First-principles data

crystal; space group; system; functional; density of states within about 0.4 eV of the Fermi energy [states/eV per atom]
La2RuAgC; P4/mmm; -; r2SCAN+SOC; 0.495
W4C3; I4/mmm; N(C) defect (site 2 of 2), 1 in 15; r2SCAN+SOC; 0.373
Sc2PBi; R-3m; neutral V(P) defect, 28-atom cell; r2SCAN+D3(BJ)-ATM; 0.390
Ti4Nb4Zn; I4/mmm; neutral Zn(Nb) defect, 27-atom cell; r2SCAN+D3(BJ); 1.093